Calculated properties

With r2SCAN+U, we obtain for Ca2AlWO6 [P21/c] a minimum Al–O interatomic distance of 1.89 Å, a minimum W–O interatomic distance of 1.92 Å and a minimum Ca–O interatomic distance of 2.32 Å.

With r2SCAN+rVV10, we obtain for ordered Mg0.5Zn0.5Te0.5Se0.5 [R3m] a minimum Zn–Se interatomic distance of 2.46 Å, a minimum Mg–Se interatomic distance of 2.58 Å and a minimum Zn–Te interatomic distance of 2.63 Å.

Calculations on BaCa4Co2N4 [P4/ncc] with r²SCAN yield a minimum Co–N interatomic distance of 1.79 Å, a minimum Ca–N interatomic distance of 2.42 Å and a minimum Ba–N interatomic distance of 2.91 Å.

Calculations on CaMn2F6 [P42/mnm] with r2SCAN+U yield a minimum Mn–F interatomic distance of 2.12 Å and a minimum Ca–F interatomic distance of 2.22 Å.

Calculations on Sr2MoO5 [P1] with r²SCAN yield a minimum Mo–O interatomic distance of 1.76 Å and a minimum Sr–O interatomic distance of 2.30 Å.

Calculations on ordered CaZr0.25Ti0.75SiO5 [P-1] with r²SCAN yield a minimum Si–O interatomic distance of 1.63 Å, a minimum Ti–O interatomic distance of 1.84 Å, a minimum Zr–O interatomic distance of 2.03 Å and a minimum Ca–O interatomic distance of 2.25 Å.

With r²SCAN, we obtain for Sr2CuO4 [I4/mmm] a minimum Cu–O interatomic distance of 1.91 Å and a minimum Sr–O interatomic distance of 2.49 Å.

Calculations on Sm2Co(SO4)2(TeO3)2 [P-1] with r2SCAN+U yield a minimum S–O interatomic distance of 1.47 Å, a minimum Te–O interatomic distance of 1.88 Å, a minimum Co–O interatomic distance of 2.07 Å and a minimum Sm–O interatomic distance of 2.33 Å.

Calculations on Co3(BO3)(PO4) [Cm] with r2SCAN+U yield a minimum B–O interatomic distance of 1.37 Å, a minimum P–O interatomic distance of 1.54 Å and a minimum Co–O interatomic distance of 2.01 Å.

Calculations on double perovskite Mn2FeSbO6 with r2SCAN+U yield a minimum Sb–O interatomic distance of 1.98 Å, a minimum Fe–O interatomic distance of 1.99 Å and a minimum Mn–O interatomic distance of 2.13 Å.

With r2SCAN+rVV10, we obtain for Mg(BF4)2 [C2/m] a minimum B–F interatomic distance of 1.35 Å and a minimum Mg–F interatomic distance of 1.97 Å.

Calculations on colquiriite-type LiCaCrF6 with r2SCAN+U yield a minimum Cr–F interatomic distance of 1.91 Å, a minimum Li–F interatomic distance of 2.01 Å and a minimum Ca–F interatomic distance of 2.27 Å.

Calculations on CaNi7O12 [Im-3] with r2SCAN+U yield a minimum Ni–O interatomic distance of 1.86 Å and a minimum Ca–O interatomic distance of 2.57 Å.

With r2SCAN+rVV10, we obtain for WMoSe3S [P-6m2] a minimum W–S interatomic distance of 2.43 Å, a minimum Mo–Se interatomic distance of 2.52 Å and a minimum W–Se interatomic distance of 2.52 Å.

Calculations on Th2O(PO4)2 [Cmce] with r²SCAN yield a minimum P–O interatomic distance of 1.52 Å and a minimum Th–O interatomic distance of 2.14 Å.

Calculations on thiogallate-type CdAl2S4 with r²SCAN yield a minimum Al–S interatomic distance of 2.26 Å and a minimum Cd–S interatomic distance of 2.55 Å.

With r²SCAN, we obtain for beta-MoB2 [R-3m] a smallest boron–boron separation d_min of 1.74 Å and a minimum Mo–B interatomic distance of 2.21 Å.

With r2SCAN+U, we obtain for SrLa3Mn3CrO12 [R3] a minimum Mn–O interatomic distance of 1.90 Å, a minimum Cr–O interatomic distance of 1.97 Å, a minimum La–O interatomic distance of 2.45 Å and a minimum Sr–O interatomic distance of 2.54 Å.

Calculations on LaAgMo2O8 [I-4] with r²SCAN yield a minimum Mo–O interatomic distance of 1.78 Å, a minimum La–O interatomic distance of 2.49 Å and a minimum Ag–O interatomic distance of 2.53 Å.

With r²SCAN, we obtain for Sr2TaO3N [Cmcm] a minimum Ta–N interatomic distance of 1.96 Å, a minimum Ta–O interatomic distance of 2.02 Å and a minimum Sr–O interatomic distance of 2.45 Å.

With r2SCAN+U, we obtain for Ca2NbVO6 [P21/c] a minimum Nb–O interatomic distance of 1.97 Å, a minimum V–O interatomic distance of 1.98 Å and a minimum Ca–O interatomic distance of 2.35 Å.

With r²SCAN, we obtain for tetragonal Ba2YCu3O6 a minimum Cu–O interatomic distance of 1.80 Å, a minimum Y–O interatomic distance of 2.40 Å and a minimum Ba–O interatomic distance of 2.77 Å.

With r²SCAN, we obtain for BeZnSn2As4 [I-42m] a minimum Be–As interatomic distance of 2.28 Å, a minimum Zn–As interatomic distance of 2.47 Å and a minimum Sn–As interatomic distance of 2.62 Å.

With r²SCAN, we obtain for CaFe2O4-type BaHo2O4 a minimum Ho–O interatomic distance of 2.23 Å and a minimum Ba–O interatomic distance of 2.70 Å.

Calculations on AgIrF7 [Pnma] with r²SCAN yield a minimum Ir–F interatomic distance of 1.83 Å and a minimum Ag–F interatomic distance of 2.03 Å.

Calculations on Cd(BH4)2 [P42nm] with r²SCAN yield a minimum B–H interatomic distance of 1.20 Å and a minimum Cd–H interatomic distance of 2.06 Å.

Calculations on Li2PO2N [Cmc21] with r²SCAN yield a minimum P–O interatomic distance of 1.55 Å, a minimum P–N interatomic distance of 1.63 Å and a minimum Li–O interatomic distance of 1.95 Å.

With r2SCAN+rVV10, we obtain for ordered MgTe0.75Se0.25 [P-4m2] a minimum Mg–Se interatomic distance of 2.61 Å and a minimum Mg–Te interatomic distance of 2.77 Å.

Calculations on ordered HgGe0.5Si0.5As2 [I-4] with r2SCAN+rVV10 yield a minimum Si–As interatomic distance of 2.37 Å, a minimum Ge–As interatomic distance of 2.44 Å and a minimum Hg–As interatomic distance of 2.63 Å.

Calculations on Al(OH)2Cl·2H2O [C2/c] with r2SCAN+rVV10 yield a minimum O–H interatomic distance of 0.96 Å, a minimum Al–O interatomic distance of 1.84 Å and a minimum H–Cl interatomic distance of 2.18 Å.

Calculations on Sr2ErRuO6 double perovskite with r²SCAN yield a minimum Ru–O interatomic distance of 1.95 Å, a minimum Er–O interatomic distance of 2.19 Å and a minimum Sr–O interatomic distance of 2.54 Å.

Calculations on Ag2MnGeTe4 [I-42m] with r2SCAN+rVV10 yield a minimum Ge–Te interatomic distance of 2.62 Å, a minimum Ag–Te interatomic distance of 2.75 Å and a minimum Mn–Te interatomic distance of 2.75 Å.